{"compound": "Ti4NbGa3", "space_group": "I4/mcm", "method": "r2SCAN", "saturation magnetisation μ_0M_s [T]": 0.24, "electron spin polarisation at ε_F [%]": 1}
{"compound": "MnCd2SrF8", "space_group": "I-4", "method": "r2SCAN+U", "saturation magnetisation μ_0M_s [T]": 0.36}
{"compound": "PuY3K4Se8", "space_group": "R-3m", "method": "r2SCAN+rVV10", "saturation magnetisation μ_0M_s [T]": 0.13}
{"compound": "PdNi3Fe", "space_group": "P-1", "method": "r2SCAN", "saturation magnetisation μ_0M_s [T]": 1.10, "electron spin polarisation at ε_F [%]": -59}